Calculated properties

Calculations on the reaction TaCl5 → TaCl4* + Cl* at a full inhibitor layer of (dimethylamino)trimethylsilane (bound by SiMe3(NMe2) → SiC5H14N* + ½ H2; 2.0 per nm²), less one molecule per cell, on bare (110) face of tungsten (A = 1.48 nm², P = 10 Pa) with transition-state theory on r2SCAN+rVV10 (remark: not checked against measurements; with estimated vibrations) yield an activation energy for reaction out of the adsorbed state from the Arrhenius equation at 400 °C of 0.94 eV, a lg(A/s⁻¹) for the forward reaction of the adsorbed reactant, T = 400 °C of 13.2, a log10(k/s⁻¹) from the adsorbed state at 400 °C of 6.2, a lg(k_rev/s⁻¹), T = 400 °C of 3.7 and a log10(r_fwd / s⁻¹) per site at 400 °C, reverse reaction neglected of 4.0.